| crystal | space group | method | result |
|---|---|---|---|
| MnS₄Zn₃ | I-42m, tetragonal | r²SCAN+U | heat of formation -1.00 eV per atom |
| BeO | P42/mnm | a fit to the RPA's screening (on r²SCAN's bands) | screening wavenumber 1.53 Å⁻¹ |